Within BLYP, CdO (Fm-3m) is found to have an electronic DOS in a window of about ±0.4 eV centered on the Fermi energy of 0.276 states/eV per atom.
a tetragonal Zr2TiZn3(101) slab (P4/mmm) (9.2 Å thick) was studied in r2SCAN, where its electronic DOS in a window of about ±0.2 eV centered on the Fermi energy equals 0.969 states/eV per atom.
hexagonal ordered Ba0.5Ca0.5GaSi (P63/mmc) was studied in HSEsol, where its electronic DOS in a window of about ±0.4 eV centered on the Fermi energy equals 0.336 states/eV per atom.
A neutral Se self-interstitial in rhombohedral KBiSSe (R3m) (relative to the pure elements, supercell of 28 atoms) was studied in HSE06, where its defect formation energy equals 1.42 eV.
Within PBEsol, tetragonal VMn2Al5 (I4/mmm) is found to have a formation energy of -0.24 eV/atom.
A neutral Sr-on-Al antisite (site 1 of 3) in SrZn2Al6 (P4/mmm) (36-atom cell) was studied in HSE03, where its electronic DOS in a window of about ±0.4 eV centered on the Fermi energy equals 0.369 states/eV per atom.
The (001) surface of Cr2Pd6Ni (Fmmm) (11.6 Å film) was studied in r2SCAN (remark: not the ground state), where its electronic DOS in a window of about ±0.2 eV centered on the Fermi energy equals 1.123 states/eV per atom, its electron spin polarization in an energy window around EF equals 27.11 % and its maximum spin magnetic moment on a single atom equals 3.565 μB.
Within HSE06, a tetragonal RhGa4(001) slab (P-421c) (6.5 Å thick) is found to have an electronic DOS in a window of about ±0.2 eV centered on the Fermi energy of 0.419 states/eV per atom.
Within PBEsol, a tetragonal Ti4TaAl5(110) slab (P4/mmm) (7.9 Å thick) is found to have a computed VBM–CBM gap of 0.00 eV.
Within HSE06, monoclinic Cs2Ga2P2O (C2/m) is found to have a computed VBM–CBM gap of 2.04 eV.
Within HSE06, tetragonal BaPt2Al2 (I4/mmm) is found to have an electronic DOS in a window of about ±0.2 eV centered on the Fermi energy of 0.371 states/eV per atom.
Within r2SCAN+SOC, Lu substituting for Sc in ScAgZrSe4 (Imma) (1 in 4) (remark: doubtful: it includes the strain energy of another functional's geometry) is found to have a substitution energy of -0.26 eV.
Pt2AgGa2 (P4/mbm) was studied in TASK, where its computed VBM–CBM gap equals 0.00 eV.
trigonal Hf3AlCN (P-3m1) was studied in r2SCAN, where its electronic DOS in a window of about ±0.4 eV centered on the Fermi energy equals 0.326 states/eV per atom.
Ga2Al2SbP3 (Pm) was studied in SevenNet-0 (machine-learned potential), where its G_VRH equals 29.39 GPa, its VRH Young's modulus equals 77.61 GPa, its highest Γ-point phonon frequency of the simulation cell equals 423.9 1/cm, its enthalpy of mixing ΔH_mix from the R3m end members GaAlSb2 and GaAlP2 equals 34.96 meV per atom, its νH equals 0.321 and its empirical-model Hv equals 4.437 GPa.
Ga at the Pt position (next to 5 Se and 1 Te) in monoclinic ordered TiPtSe3.5Te0.5 (Pm) (substitution level 1/4) was studied in r2SCAN+rVV10, where its electronic DOS in a window of about ±0.4 eV centered on the Fermi energy equals 0.412 states/eV per atom.
a tetragonal LaSc2Al2(100) slab (P4/mbm) (4.3 Å thick) was studied in HSE06, where its electronic DOS in a window of about ±0.2 eV centered on the Fermi energy equals 0.959 states/eV per atom.
The (100) surface of BaMgAuGa2 (Imm2) (8.9 Å film) was studied in PET-OMAD-S (machine-learned potential), where its surface energy per unit area equals 0.75 J/m^2.
Pb substituting for Ti in AlB2-type TiB2 (P6/mmm) (1 in 8) was studied in BLYP, where its electronic DOS in a window of about ±0.4 eV centered on the Fermi energy equals 0.246 states/eV per atom.
Within HSE06, neutral interstitial H in tetragonal La2IrPt3Ga4 (P-4m2) (relative to the pure elements, supercell of 30 atoms) (remark: doubtful: it includes the strain energy of another functional's geometry) is found to have a defect formation energy of -0.05 eV.
Within PBEsol, the neutral O vacancy in tetragonal ordered Mg0.5Zn0.5O (I-42d) (biaxial ε∥ = +0.75% on (001), 32 atoms/cell) is found to have an average outward movement of the atoms coordinating the defect site of -0.097 Å and a max. displacement of host atoms of 0.271 Å.
Within BEEF-vdW, As substituting for Co in B2 CoFe (Pm-3m) (1 in 16) is found to have an electronic DOS in a window of about ±0.4 eV centered on the Fermi energy of 0.843 states/eV per atom, an electron spin polarization in an energy window around EF of -61.32 %, a total magnetic moment per cell of 67.22 μB and a maximum spin magnetic moment on a single atom of 2.687 μB.
trigonal TiPt3Te8 (P-3m1) was studied in rVV10, where its electronic DOS in a window of about ±0.4 eV centered on the Fermi energy equals 0.578 states/eV per atom.
Within MS0, Y3Sc2GaSe6 (Cm) is found to have a formation energy of -1.56 eV/atom.
Within HSE03, a tetragonal Co2Pt2NiAl(110) slab (P4mm) (5.7 Å thick) is found to have a workfunction of 4.70 eV.
The (100) surface of MgLaRhSi2 (I-4m2) (10.3 Å film) was studied in HSE06, where its computed VBM–CBM gap equals 0.00 eV.
Within r2SCAN, In at the Pb position in monoclinic AgPb2ClBr4 (C2/m) (substitution level 1/6) is found to have a total magnetic moment per cell of 1 μB and a maximum spin magnetic moment on a single atom of 0.351 μB.
Within PBEsol, BaGdCl5 (C2/c) is found to have a maximum spin magnetic moment on a single atom of 6.932 μB.
A neutral Ge antisite on the C site in monoclinic ordered Sn0.5Si2Ge1.5C (Cm) (supercell of 30 atoms) was studied in r2SCAN, where its electronic DOS in a window of about ±0.4 eV centered on the Fermi energy equals 0.129 states/eV per atom.
a hexagonal HfMo2N3(10-10) slab (P6322) (4.3 Å thick) was studied in r2SCAN+SOC, where its electronic DOS in a window of about ±0.2 eV centered on the Fermi energy equals 0.582 states/eV per atom.
Cu at the Ir position in rutile-type iridium(IV) oxide (substitution level 1/16) was studied in PBEsol, where its electronic DOS in a window of about ±0.4 eV centered on the Fermi energy equals 0.513 states/eV per atom, its electron spin polarization in an energy window around EF equals -4.17 %, its total magnetic moment per cell equals 1.377 μB and its maximum spin magnetic moment on a single atom equals 0.572 μB.
Within HSE03+SOC, orthorhombic BaIrIn2 (Cmcm) is found to have an electronic DOS in a window of about ±0.2 eV centered on the Fermi energy of 0.470 states/eV per atom.